Computed values

* HfZrN in P3m1: DFT (r2SCAN) EFG tensor eigenvalue V_zz for Hf -1.74 ×10²¹ V/m², η_Q(Hf) 0.00, Hf quadrupolar coupling magnitude 141 MHz, highest pure quadrupole resonance frequency of hafnium 30.3 MHz, EFG tensor eigenvalue V_zz for Zr -0.96 ×10²¹ V/m², η_Q(Zr) 0.00
* MnFeB in Pnma: DFT (r2SCAN) EFG tensor eigenvalue V_zz for Mn -0.75 ×10²¹ V/m², η_Q(Mn) 0.70, Mn quadrupolar coupling magnitude 5.99 MHz, highest pure quadrupole resonance frequency of manganese 1.67 MHz, EFG tensor eigenvalue V_zz for Fe 2.70 ×10²¹ V/m², η_Q(Fe) 0.37
* FeIr in Pnma: DFT (r2SCAN) EFG tensor eigenvalue V_zz for Fe 1.17 ×10²¹ V/m², η_Q(Fe) 0.63
* Ca4Ag3F12 in Im-3: DFT (r2SCAN) EFG tensor eigenvalue V_zz for Ag 6.19 ×10²¹ V/m², η_Q(Ag) 0.29, EFG tensor eigenvalue V_zz for Ca 1.57 ×10²¹ V/m², η_Q(Ca) 0.00, Ca quadrupolar coupling magnitude 1.55 MHz, highest pure quadrupole resonance frequency of calcium 0.332 MHz
* Cu3Al in I4/mmm: DFT (r2SCAN) EFG tensor eigenvalue V_zz for Al 0.04 ×10²¹ V/m², η_Q(Al) 0.00, Al quadrupolar coupling magnitude 0.155 MHz, highest pure quadrupole resonance frequency of aluminum 0.047 MHz
* TiGa3 in I4/mmm: DFT (r2SCAN) EFG tensor eigenvalue V_zz for Ti -0.24 ×10²¹ V/m², η_Q(Ti) 0.00, Ti quadrupolar coupling magnitude 1.42 MHz, highest pure quadrupole resonance frequency of titanium 0.303 MHz
* BaCrRuP2 in I-4m2: DFT (r2SCAN) EFG tensor eigenvalue V_zz for Ba -9.86 ×10²¹ V/m², η_Q(Ba) 0.00, Ba quadrupolar coupling magnitude 56.3 MHz, highest pure quadrupole resonance frequency of barium 28.1 MHz, EFG tensor eigenvalue V_zz for Cr 3.58 ×10²¹ V/m², η_Q(Cr) 0.00
* Rb3(B12H12)Cl in R-3m: DFT (r2SCAN) EFG tensor eigenvalue V_zz for Rb -2.77 ×10²¹ V/m², η_Q(Rb) 0.13, Rb quadrupolar coupling magnitude 8.93 MHz, highest pure quadrupole resonance frequency of rubidium 4.48 MHz, EFG tensor eigenvalue V_zz for Cl -0.51 ×10²¹ V/m², η_Q(Cl) 0.00
* CaLa2Rh9 in R-3m: DFT (r2SCAN) EFG tensor eigenvalue V_zz for Ca 2.98 ×10²¹ V/m², η_Q(Ca) 0.00, Ca quadrupolar coupling magnitude 2.94 MHz, highest pure quadrupole resonance frequency of calcium 0.631 MHz, EFG tensor eigenvalue V_zz for La 0.56 ×10²¹ V/m², η_Q(La) 0.00
* Y2InSi2 in P4/mbm: DFT (r2SCAN) EFG tensor eigenvalue V_zz for Si -3.59 ×10²¹ V/m², η_Q(Si) 0.19
* Cs5SbO in Immm: r2SCAN+rVV10 EFG tensor eigenvalue V_zz for Sb 9.24 ×10²¹ V/m², η_Q(Sb) 0.40, Sb quadrupolar coupling magnitude 121 MHz, highest pure quadrupole resonance frequency of antimony 35.4 MHz, EFG tensor eigenvalue V_zz for O 1.82 ×10²¹ V/m², η_Q(O) 0.21
* SiC2N6H12F6 in C2/m: r2SCAN+rVV10 EFG tensor eigenvalue V_zz for Si 0.114 ×10²¹ V/m², η_Q(Si) 0.91, EFG tensor eigenvalue V_zz for C 2.77 ×10²¹ V/m², η_Q(C) 0.02